The complex of substitutional Mn_Al with off-centre F_Al in aluminum (Fm-3m, no. 225) (supercell size: 108 sites) was studied in PBEsol on rescaled r²SCAN geometries (remark: the same calculation in r2SCAN missed its lab check on indium's pairs in Cu and Ag; may include binding to the vacancy beside F; may not be converged with the k-mesh), where its binding energy (of the most stable configuration found, positive if they attract) equals 0.085 eV. The Mn-O pair (Mn on Ru's site and interstitial O) in Ru (P63/mmc) (96-site supercell, 1.80 Å apart, sharing no host neighbours, O beside 3 Ru) was studied in r²SCAN (remark: not checked against measurements; the functionals find different magnetic states), where its binding energy (positive if they attract) equals 0.648 eV. Interstitial N paired with Mn substituting for Mo in molybdenum (Im-3m, no. 229) (108-site cell, d_pair = 1.85 Å, 4 host neighbors in common, CN(N–Mo) = 5) was studied in RPBE on rescaled r²SCAN geometries (remark: not checked against measurements; the functionals find different magnetic states; the interaction reaches far, so further shells and periodic images may matter), where its binding energy (positive if they attract) equals 0.775 eV. one Sc atom on free-standing monolayer 1H-WSe2 with O in place of one Se of the upper face was studied in RPBE on r²SCAN+rVV10 geometries (remark: the same calculation in r2SCAN+rVV10 missed its lab check), where its binding energy (at its deepest site, against the free atom, positive if bound) equals 2.19 eV, its energy relative to the free atom (at the transition state for passing through) equals 0.94 eV, its energy relative to an adatom on the pristine sheet (at its deepest site) equals -1.28 eV and its energy relative to an adatom on the pristine sheet (at the transition state for passing through) equals 1.85 eV.